Calculated properties

formula, space group, system, theory, remark, Young's modulus (at small strain) [GPa]
Re, No. 194, [2-1-10] tensile deformation with full transverse and shear relaxation, r²SCAN, "in r2SCAN the structure is unstable, or nearly so, even before it's strained", 479
TaAl3, No. 139, "D0₂₂, [001] uniaxial compression, all other stress components zero", r²SCAN, -, 284
BaSnO3, No. 221, "cubic perovskite, uniaxial tension along [100], lateral stresses relaxed", r²SCAN, -, 249